Relaxed structures from a DFT study of an interstitial O2 molecule in amorphous In-Ga-Zn oxide (In:Ga:Zn = 4:2:3)

They can include metastable forms and reference structures, such as a clean host or a free molecule. Learned potentials proposed many of the starting structures, and made any amorphous part.

A periodic cell (Ga16In32O98Zn24, net moment 2 μB), relaxed in r2SCAN:
170
Lattice="12.8314 0 0 0 12.8314 0 0 0 12.8314" pbc="T T T"
O 4.732 2.592 0.061
Zn 0.658 1.485 0.155
Zn 7.262 9.367 0.188
O 0.725 12.304 0.213
In 6.722 1.742 0.311
O 2.186 9.426 0.306
O 5.445 10.264 0.306
O 12.329 4.49 0.397
O 6.296 5.244 0.353
O 9.54 12.534 0.456
Zn 4.032 8.945 0.591
O 8.628 2.696 0.709
Zn 8.044 5.978 0.872
O 1.968 2.296 1.128
In 1.687 4.355 1.11
O 1.941 6.486 1.072
In 3.678 1.007 1.196
O 7.651 7.812 1.269
O 5.766 0.309 1.438
Zn 5.163 4.054 1.365
In 10.296 1.589 1.537
O 11.783 7.15 1.479
Zn 11.537 9.165 1.587
In 1.64 10.943 1.602
O 7.724 10.474 1.85
O 3.512 11.706 2.184
O 6.49 2.885 2.322
O 8.998 5.06 2.282
In 11.26 5.054 2.28
Zn 3.502 6.359 2.344
O 4.524 7.948 2.281
In 5.715 11.177 2.255
O 3.547 4.434 2.418
In 9.327 11.644 2.387
O 11.212 12.689 2.399
O 0.445 9.408 2.606
Ga 8.26 3.292 2.728
Zn 8.689 8.7 2.654
O 11.055 3.052 2.847
In 0.775 7.299 2.753
Zn 6.366 7.786 2.81
O 0.518 5.132 3.004
O 10.241 9.716 2.971
O 5.95 5.516 3.05
O 3.895 1.454 3.324
O 8.82 1.501 3.273
Zn 5.879 1.335 3.46
O 1.101 11.925 3.455
O 5.931 9.584 3.765
Ga 12.29 12.642 3.828
O 7.917 7.343 3.945
Zn 3.5 3.208 4.025
O 6.085 4.794 4.039
O 10.803 6.218 4.01
O 2.565 7.163 4.029
Ga 9.009 5.858 4.18
O 5.562 12.279 4.151
In 3.333 12.363 4.222
O 1.646 2.799 4.438
In 4.173 8.541 4.355
O 8.607 11.716 4.37
O 8.739 4.004 4.495
Ga 0.68 4.32 4.625
In 0.588 10.075 4.659
O 2.869 10.175 4.823
In 10.516 2.667 4.871
O 0.127 7.893 4.895
Zn 9.954 10.183 5.013
O 11.633 11.29 5
Ga 8.221 0.625 5.09
O 12.286 1.155 5.093
O 6.857 1.989 5.217
O 5.401 7.108 5.255
In 6.734 10.841 5.317
O 11.957 3.996 5.554
Ga 1.172 1.581 5.723
O 2.118 0.043 5.859
O 4.226 3.533 5.887
Zn 5.042 5.341 5.934
In 11.245 7.02 5.893
O 9.752 1.09 6.017
Zn 7.73 3.559 6.117
O 1.525 5.128 6.096
O 9.143 6.547 6.128
In 1.723 7.161 6.061
O 8.236 9.445 6.071
In 7.219 7.51 6.227
Zn 11.195 12.668 6.442
O 11.006 9.017 6.583
O 5.1 10.391 6.554
O 7.312 12.531 6.552
Zn 5.545 1.984 6.659
O 6.845 5.168 6.749
Ga 3.242 10.024 6.68
O 0.998 10.244 6.746
O 3.345 8.17 6.848
O 9.474 3.526 7.088
O 4.384 0.665 7.367
O 1.232 2.467 7.368
In 2.816 4.024 7.496
In 12.465 3.973 7.57
Zn 1.597 12.057 7.6
Zn 9.411 5.394 7.654
O 11.403 5.841 7.72
Ga 12.531 9.331 7.684
Zn 9.424 9.486 7.675
O 4.273 5.551 7.783
O 0.559 7.718 7.81
O 10.031 11.54 7.822
O 12.512 12.71 7.936
Ga 8.334 12.23 8.039
O 6.126 7.81 8.213
In 5.233 11.658 8.236
Ga 4.322 7.336 8.282
O 3.14 10.95 8.253
O 6.388 2.684 8.415
In 9.572 2.49 8.809
O 1.228 4.802 8.849
In 6.292 4.765 8.754
O 7.191 11.024 8.787
O 11.699 2.49 8.851
Ga 3.705 1.281 8.963
O 8.355 0.854 9.182
O 8.356 5.144 9.249
Ga 11.444 11.723 9.222
O 2.048 0.483 9.274
Ga 0.278 1.288 9.254
In 0.006 6.471 9.326
O 8.962 8.54 9.268
O 11.765 9.883 9.257
O 3.513 3.05 9.411
O 3.265 7.68 9.738
In 6.898 9.167 9.786
Zn 3.195 9.612 9.833
O 5.13 0.438 9.861
Ga 6.729 1.499 9.931
O 5.038 10.302 10.155
Zn 1.866 3.748 10.373
O 5.249 5.206 10.482
In 8.897 6.648 10.535
O 1.558 10.296 10.484
O 12.536 12.699 10.488
O 11.715 5.244 10.581
O 10.205 11.649 10.683
O 9.81 2.81 10.828
O 0.705 2.328 10.899
In 10.166 9.54 10.871
In 1.757 12.198 11.118
O 6.968 2.868 11.217
O 0.632 7.386 11.223
O 7.064 7.508 11.16
Zn 4.443 3.677 11.326
In 11.729 3.311 11.403
O 10.443 7.635 11.478
O 8.125 10.077 11.483
O 6.941 0.224 11.613
In 5.229 11.793 11.647
In 2.598 6.773 11.671
Zn 8.51 12.001 11.661
Ga 8.541 3.619 11.849
Ga 5.79 6.367 11.815
O 2.623 4.661 11.89
Zn 0.655 9.327 11.856
O 9.075 5.312 12.185
O 3.448 12.719 12.199
In 11.882 6.426 12.338
O 4.385 7.356 12.389
In 11.485 12.204 12.389
O 11.716 10.001 12.614
O 11.607 1.58 12.748

A periodic cell (Ga16In32O98Zn24, net moment 2 μB), relaxed in HSE06:
170
Lattice="12.8314 0 0 0 12.8314 0 0 0 12.8314" pbc="T T T"
O 4.74 2.584 0.033
Zn 0.644 1.462 0.219
Zn 7.265 9.394 0.197
O 0.719 12.294 0.223
In 6.726 1.741 0.3
O 2.178 9.444 0.331
O 5.437 10.283 0.314
O 12.322 4.502 0.414
O 6.249 5.312 0.401
O 9.565 12.509 0.462
Zn 4.026 8.95 0.587
O 8.642 2.675 0.692
Zn 8.029 5.968 0.88
O 1.981 2.316 1.11
In 1.694 4.365 1.111
O 1.92 6.479 1.07
In 3.69 1.02 1.192
Zn 5.153 4.036 1.335
O 7.689 7.828 1.26
O 5.764 0.324 1.434
In 10.287 1.567 1.544
O 11.782 7.146 1.471
Zn 11.559 9.168 1.586
In 1.643 10.946 1.618
O 7.711 10.489 1.856
O 3.504 11.725 2.19
O 6.509 2.893 2.298
O 9.007 5.051 2.28
In 11.261 5.053 2.287
Zn 3.484 6.375 2.332
O 4.532 7.947 2.278
In 5.716 11.198 2.253
O 3.562 4.45 2.41
In 9.324 11.627 2.387
O 11.191 12.69 2.43
O 0.454 9.393 2.62
Ga 8.279 3.285 2.719
Zn 8.739 8.658 2.657
O 11.031 3.052 2.835
In 0.768 7.293 2.756
Zn 6.387 7.87 2.769
O 0.508 5.138 3.01
O 10.248 9.722 2.958
O 6.034 5.483 3.124
O 3.901 1.458 3.314
O 8.809 1.498 3.259
Zn 5.887 1.348 3.451
O 1.088 11.9 3.46
O 5.912 9.607 3.766
Ga 12.283 12.621 3.841
O 7.921 7.332 3.933
Zn 3.489 3.209 4.018
O 6.092 4.732 4.049
O 10.803 6.209 4.019
O 2.551 7.186 4.023
O 5.561 12.283 4.144
Ga 9.013 5.853 4.189
In 3.35 12.367 4.216
In 4.175 8.529 4.334
O 1.635 2.807 4.413
O 8.606 11.718 4.36
O 8.748 4 4.495
Ga 0.685 4.33 4.629
In 0.596 10.064 4.661
O 2.886 10.165 4.826
In 10.532 2.665 4.85
O 0.117 7.886 4.908
Zn 9.947 10.194 5.013
O 11.636 11.277 5.013
Ga 8.23 0.627 5.086
O 12.304 1.142 5.09
O 6.858 1.982 5.226
O 5.399 7.11 5.254
In 6.732 10.85 5.312
O 11.966 3.974 5.553
Ga 1.187 1.588 5.7
O 2.141 0.054 5.839
O 4.21 3.543 5.892
In 11.236 7.01 5.899
O 9.771 1.103 5.984
Zn 5.024 5.361 5.989
Zn 7.74 3.555 6.123
O 1.54 5.148 6.078
O 9.134 6.543 6.128
In 1.715 7.175 6.061
O 8.221 9.441 6.065
In 7.213 7.51 6.214
Zn 11.205 12.675 6.449
O 7.342 12.523 6.538
O 10.992 8.996 6.586
O 5.118 10.413 6.564
Zn 5.526 2 6.663
Ga 3.28 10.014 6.668
O 0.982 10.232 6.734
O 6.835 5.161 6.758
O 3.338 8.164 6.852
O 9.45 3.518 7.129
O 1.259 2.487 7.328
O 4.392 0.661 7.392
In 2.81 4.032 7.489
In 12.473 3.954 7.56
Zn 1.6 12.048 7.576
Zn 9.41 5.389 7.664
O 11.41 5.818 7.708
Ga 12.521 9.319 7.67
Zn 9.414 9.48 7.669
O 4.262 5.547 7.828
O 0.544 7.707 7.812
O 10.026 11.548 7.829
O 12.518 12.687 7.949
Ga 8.328 12.228 8.042
O 6.116 7.834 8.203
O 3.138 10.94 8.232
In 5.22 11.663 8.25
Ga 4.322 7.337 8.286
O 6.359 2.692 8.431
O 11.711 2.445 8.788
In 9.61 2.454 8.812
O 1.215 4.798 8.826
In 6.302 4.765 8.763
O 7.174 11.041 8.79
Ga 3.698 1.281 8.975
O 8.349 0.865 9.17
O 8.335 5.207 9.25
O 11.761 9.871 9.245
Ga 11.446 11.703 9.222
O 2.042 0.484 9.287
Ga 0.264 1.262 9.277
In -0.001 6.456 9.316
O 8.944 8.56 9.276
O 3.489 3.046 9.416
O 3.268 7.688 9.737
In 6.889 9.183 9.779
Zn 3.193 9.618 9.824
O 5.126 0.451 9.876
Ga 6.724 1.505 9.924
O 5.036 10.324 10.159
Zn 1.833 3.743 10.355
O 5.281 5.193 10.5
O 1.578 10.315 10.507
O 12.534 12.68 10.499
O 11.78 5.227 10.608
In 8.852 6.675 10.558
O 10.214 11.632 10.684
O 9.855 2.843 10.81
O 0.675 2.327 10.892
In 10.164 9.529 10.865
In 1.758 12.207 11.132
O 7.005 2.845 11.221
O 0.636 7.386 11.215
O 7.029 7.534 11.16
Zn 4.407 3.677 11.301
O 10.454 7.617 11.436
In 11.746 3.318 11.458
O 8.137 10.069 11.483
O 6.939 0.207 11.624
In 2.588 6.762 11.647
In 5.221 11.803 11.652
Zn 8.512 11.988 11.674
Ga 8.568 3.604 11.84
Ga 5.769 6.381 11.822
O 2.598 4.666 11.872
Zn 0.67 9.328 11.859
O 9.035 5.312 12.173
O 3.443 12.72 12.207
In 11.894 6.437 12.334
O 4.351 7.369 12.368
In 11.488 12.188 12.382
O 11.717 9.996 12.608
O 11.605 1.57 12.772
